Within r2SCAN+SOC, In3AlP2 in Ibam, #72 is found to have a density of electronic states g(E) within roughly 0.4 eV on either side of the Fermi level of 0.251 states/eV per atom.
MnTlAl2 in I4/mmm, #139 was studied in PET-OMat-S (machine-learned potential) (remark: not the ground state), where its incompressibility equals 25 GPa.